Computed values

Compound, Space group, Case, Theory, Remark, Result
dissociation of adsorbed CH3CCH into adsorbed CH2CCH and H on Mo(110), -, -, optB88-vdW//rev-vdW-DF2, the same calculation in rev-vdW-DF2 missed its lab check, "transition-state energy relative to the adsorbed reactant 0.74 eV; apparent activation barrier, referenced to the gas-phase reactant -3.15 eV"
amorphous InGaZnO4 with a low mass density of 5.53 g cm⁻³, -, "Ga atom (with a share of the trapped electrons; neighbours O at 1.81, 1.83 and 1.97 Å; nearest metal Ga at 2.46 Å; 2.46 Å from the defect) at interstitial H (charge -1; as a hydroxyl; nearest metals Zn at 2.4 Å, Ga at 2.5 Å, In at 2.5 Å, In at 2.8 Å and Ga at 3.2 Å)", HSE06 on r²SCAN geometries, "such values missed their lab check; a learned potential made the glass; metals trap two of the electrons, and in HSE06 such forms are almost never as stable as charge +1; includes a lasting rearrangement of the glass", ⁷¹Ga quadrupole coupling C_Q (eQV_zz/h) 18.6 MHz; η (EFG) 0.37
gas-phase reaction InEt2(hmds) → InEt2 + hmds, -, hmds: bis(trimethylsilyl)amido, PBE0-D3(BJ), not checked against measurements, "bond-breaking enthalpy at 298 K 340.4 kJ mol⁻¹; ΔrS(298 K, 1 bar) 221 J/(mol K)"
benzaldehyde adsorbed on bare RuO2(110), -, molecularly adsorbed at 0.85 per nm², r²SCAN+rVV10, the slab's magnetism is unchecked; the slab's magnetism is probably much exaggerated, surface distortion energy 0.13 eV; E(adsorbate in adsorbed geometry) − E(relaxed free adsorbate) 0.13 eV; interaction energy of the deformed adsorbate and surface -2.23 eV; adsorption energy contribution from nonlocal vdW correlation -0.65 eV
the aqueous cleavage of the Si-O bond of Si(OH)3-OSiH3 (a cluster model of SiO2) by HF, -, "no further explicit waters, etchant at 1 mol/L, an alternative to the lowest path found, associative path", PBE0-D3(BJ)/SMD//B3LYP-D4, this method missed its lab check, Gibbs free energy barrier at 25 °C (largest rise from the reactants or any preceding minimum) 97.9 kJ mol⁻¹
4-atom Rh cluster on β-Si3N4(10-10) with 4.5 NH2 and 4.5 NH per nm², -, "lowest-energy structure found, unreacted with the surface", HSE06+D3(BJ)//r²SCAN+rVV10, the same calculation in r2SCAN+rVV10 missed its lab check; an atom lies within the surface; may include a change of the surface itself, energy gain per atom on clustering of isolated adatoms (positive if clustering is favorable) 0.90 eV
"hydroxylated wurtzite ZnO(0001) with 5.6 bridging OH per nm², after replacing 3.7 OH per nm² by Cl", -, 1.08 nm^2 surface supercell, r²SCAN+rVV10, the polar slab has an unscreened field, "mean net atomic charge (Bader) before modification, surface Zn that gains 1 added Cl neighbors 1.30 e; mean atoms-in-molecules (AIM) Bader charge after the modification for surface Zn having 1 added Cl in its coordination shell 1.28 e; initial mean bond distance to back-bonded O neighbours, intact bonds, for surface Zn that takes up 1 added Cl 1.980 Å; mean bond distance from surface Zn carrying 1 added Cl to its back-bonded O neighbors, intact bonds, after modification 1.979 Å"
cubic Rh, "Fm-3m, No. 225", "randomly distributed N interstitials, concentration of 12.0 per 100 host sites", PBEsol, -, typical nearest-neighbour N–N separation 2.95 Å; typical nearest-neighbor distance from N to Rh 1.96 Å; typical nearest-neighbour Rh–Rh separation 2.62 Å
amorphous HfO2 surface with an OH density of 6.7 nm⁻², -, "tetrakis(dimethylamido)hafnium adsorbed on a full inhibitor layer of 2,2,6,6-tetramethyl-3,5-heptanedione (enol) (bound by Hthd + OH* → C11H19O2* + H2O; 1.7 per nm²), simulation cell cross-section 1.19 nm²", HSE06-D3(BJ)//r²SCAN+rVV10, not checked against measurements; one patch of a glass that a learned potential made, molecular adsorption energy (negative if bound) -0.70 eV
single gas-phase pair of neutral S and Cl atoms, -, "lowest electronic state found, unrestricted calculation", scalar-relativistic CCSD(T), unlike r2SCAN's, number of unpaired electrons (nα − nβ) at r = 0.7 Å 1
amorphous InZnO_x (In/Zn = 1/3), -, "O atom (bonded to 1 In and 3 Zn; 3.20 Å from the defect) at an O vacancy holding two H (charge 0; as two H on metals; the missing O was bonded to 3 In and 1 Zn; nearest metals In at 2.1 Å, Zn at 2.1 Å, In at 2.2 Å, In at 2.6 Å and Zn at 2.9 Å)", r²SCAN, not checked against measurements; a learned potential made the glass; with the core hole its sign may differ, "O 1s binding energy shift in the initial-state approximation, relative to the O mean in the pristine film 0.26 eV; ΔEB(O 1s, initial state) with respect to the same site in the defect-free cell 0.07 eV"
CCHCHCC* → CCHCHC* + C* on Ru(0001), -, -, harmonic transition-state theory on optB88-vdW//rev-vdW-DF2, the same calculation in rev-vdW-DF2 missed its lab check on barriers, log10 k_fwd (s⁻¹) at 200 °C 1.1; log10 k_fwd (s⁻¹) at 300 °C 3.2; log10 k_fwd (s⁻¹) at 400 °C 4.7; log10 of the backward rate constant in site⁻¹ s⁻¹ at 300 °C and unit coverages -1.8
[Ge(OH)5]⁻ + C3H4O4 = [Ge(C3H2O4)(OH)3(H2O)]⁻ + H2O (aqueous), -, "ligand, in any protonation state: malonate", ωB97M-V/SMD//B3LYP-D4 with 12 explicit outer waters, "not checked against measurements, and ωB97M-V/SMD's mean absolute error on binding constants is 1.8 log units", base-10 logarithm of the equilibrium constant at 25 °C 6.6; standard Gibbs free energy of reaction at 25 °C -37.4 kJ mol⁻¹
fluorine-terminated (101) surface of α-cristobalite SiO2 with 4.9 F atoms/nm², -, "Al atom (bonded to 3 Cl, and to F of the surface) of intact adsorbed AlCl3, coverage = 0.61/nm2", PBEsol ΔSCF on r²SCAN+rVV10 geometries, "its lab check passed, but had no case like this; its calibration, in a metal, may not carry over", aluminum 2p3/2 ionisation energy referred to the adsorbate-free surface's vacuum level after calibration against a single measured line 81.26 eV
pristine Cu(111), -, "O atom (bonded to S, and to 2 Cu of the surface) of intact adsorbed SO2, coverage = 1.14/nm2", r²SCAN on r²SCAN+rVV10 geometries, -, "O Bader charge (ground state) -1.20 e; net Bader charge of the core-ionized oxygen atom, core-hole charge included -0.78 e; Bader electron gain ΔN of the adsorbate in response to core ionization (overestimates the transferred charge) 0.74"
regular Zn-O bonding site near the all-amorphous interface of SiO2 on InGaZnO4, -, "0.6 Å into the amorphous SiO2 from interface 1, total charge 0, reaction: Zn-O + HF → Zn-F + H-O", r²SCAN+rVV10, one path at one site in one model; not checked against measurements, "EIS − E(site⁰) − E(HF, gas) -0.41 eV; energy of the transition state with respect to the neutral site plus free HF 0.71 eV; final-state energy, EFS, with the bare neutral site and HF in the gas phase as the energy zero 0.61 eV"
orthorhombic Rb3Au7, "Cmmm, No. 65", r2SCAN-optimized geometry with lattice parameters a < c < b, r²SCAN + Boltzmann transport with a constant mean free path, "this method missed its lab check; a component's sign depends on the scattering that is assumed; the bands' parts of the mean Hall coefficient nearly cancel, so unequal scattering could change even its sign; so anisotropic that a polycrystal's value can lie far from the mean", "ordinary RH at 295 K (H ∥ a, low-field limit, negative if electron-like) 3.11 ×10⁻¹⁰ m³/C; ordinary RH (B ∥ b, B → 0, 295 K) -3.03 ×10⁻¹⁰ m³/C; low-field ordinary RH (295 K, H ∥ c) 3.10 ×10⁻¹⁰ m³/C; 295 K ordinary Hall coeff. (low field, avg. over directions, − for electrons, + for holes) 1.06 ×10⁻¹⁰ m³/C"
diamond cubic Si, "Fd-3m, No. 227", "Si_i–Ge_Si complex, charge +1, spin 1/2, about Cs symmetry, nucleus: Si with 4 Si at 2.35 to 2.37 Å, 4.47 Å from the atom with the most spin", HSE06, this charge is never the stable one; the isotropic part lacks core polarization, ²⁹Si HFC Axx (principal value of smallest magnitude) -57.4 MHz; ²⁹Si A-tensor principal component of second-largest magnitude -57.5 MHz; largest-magnitude principal value of the ²⁹Si hyperfine tensor -64.3 MHz
N2 adsorbed on Si-terminated IrSi(011) (axes b < a < c), -, -, rev-vdW-DF2, this method missed its lab check, adsorption energy (negative values indicate binding) -0.12 eV; energy of formation from NH3(g) and H2(g) 1.57 eV
InAs, F-43m, "antiphase boundary on (110), after sliding sideways from the ideal structure, under 2% tensile biaxial strain in the plane", PBEsol on r²SCAN geometries, not checked against measurements, fault energy per unit area 335 mJ/m²
rhombohedral ordered PbZr0.5Ti0.5O3, "R3m, No. 160", H_i defect, r²SCAN, -, Bader charge on H for defect charge state q = +1 0.57 e; Bader charge on H for defect charge state q = -1 -0.46 e
InGaZnO4 (R3m) with W on 11.1% of the Zn sites (1.4×10²¹ cm⁻³), -, "crystal with Ga and Zn in separate layers, periodic array of neutral dopants, at the undoped r2SCAN lattice, site symmetry m, no spin-orbit coupling", r²SCAN, not checked against measurements, CBM weight on W 0.9 %; energy of the minority-spin conduction band edge relative to the majority-spin edge 0.036 eV
InH(NH3) → InH + NH3 (gas phase), -, -, ωB97M-V//ωB97X-D3(BJ), not checked against measurements, "bond strength (BDE, 0 K) 0.36 eV"
amorphous InGaO_x (In/Ga = 1/2), -, "In atom (with a share of the trapped electrons; neighbours O at 2.32, 2.33, 2.38, 2.43 and 2.61 Å; nearest metal In at 3.11 Å; 3.54 Å from the defect) at interstitial H (charge -1; as a hydroxyl; nearest metals Ga at 2.5 Å, In at 2.6 Å, Ga at 2.7 Å, In at 2.7 Å and In at 3.5 Å)", HSE06 ΔSCF on r²SCAN geometries, "not checked against measurements; a learned potential made the glass; metals trap two of the electrons, and in HSE06 such forms are almost never as stable as charge +1; includes a lasting rearrangement of the glass; without the cell's charged background, about 0.2 eV higher per unit of positive charge", In 3d core-level binding energy shift relative to the In average in the defect-free film -0.35 eV
"slab model of the monoclinic Hf0.5Zr0.5O2 (001) surface (P21/c, free-standing, 6 cation layers)", -, "cations ordered in alternating Hf and Zr planes, 1 NH3 per surface, in-plane cell area 27 Å²", HSE06 on r²SCAN+rVV10 geometries, not checked against measurements; sensitive to the arrangement of H; the k-mesh can miss a band edge, "EA (bulk band edge, higher-vacuum-level surface) 1.88 eV; electron affinity (EA) based on the bulk conduction band edge, on the side where the vacuum level is lower 1.72 eV"
a single Ru adatom on Ta(110) with Ru in a quarter of its top layer, -, -, RPBE, not checked against measurements; the added element's arrangement is assumed, lowest-barrier direction's hop activation energy 0.745 eV; Ea for exchange with a surface atom 0.796 eV
the gas-phase reaction Cu(Me-amd) → CuH + CH3NC(CH3)NCH2, -, "Me-amd: N,N'-dimethylacetamidinate", r²SCAN-D4//PBE0-D3(BJ), the same calculation in ωB97M-V missed its lab check on main-group barriers; the saddle lies below the separated products, "ΔH‡(298 K), single step 18.3 kJ mol⁻¹"
clean TiN(100) slab, -, "Cl atom (bonded to Ti of the surface) of the adsorbed product of the step MoO2Cl2 → MoO2Cl* + Cl*, coverage = 0.86/nm2", PBEsol ΔSCF on r²SCAN+rVV10 geometries, "its lab check passed, but had no case like this; the product may have lower forms", "Cl 2p3/2 binding energy (referenced to the Fermi level, calibrated to one measured line) 198.00 eV"
splitting of chemisorbed CH2N into adsorbed CH2 and a nitrogen adatom on Al-terminated θ-CuAl2(001), -, -, r²SCAN+rVV10//rev-vdW-DF2, the same calculation in rev-vdW-DF2 missed its lab check, transition-state energy relative to the adsorbed reactant 1.22 eV
gas-phase dissociative electron attachment e⁻ + RuCpH → RuCp + H⁻, -, -, ωB97M-V//ωB97X-D3(BJ), not checked against measurements, thermodynamic threshold (T = 0 K) 2.40 eV
am-Al2O3 with 7.2 F per nm² of surface, -, "reaction Al* + F* + CH3OH(g) → Al(OCH3)* + HF(g) at a top Al atom (originally bonded to 2 O and 2 F), 1.11 nm^2 surface supercell", RPBE//r²SCAN+rVV10, "not checked against measurements; one patch of a glass that a learned potential made; the surface is metastable, as it has a lower form", ΔE of ligand uptake 0.70 eV
bare W(110) surface, -, "bis(acetylacetonato)dioxomolybdenum adsorbed on a full inhibitor layer of aniline (bound by aniline → C6H6N* + ½ H2; 2.0 per nm²), 1.48 nm² supercell, gas pressure 10 Pa", transition-state theory on optB88-vdW//r²SCAN+rVV10, not checked against measurements; with estimated vibrations, "lg θeq for molecular adsorption at 250 °C, with no reactions considered 0.0"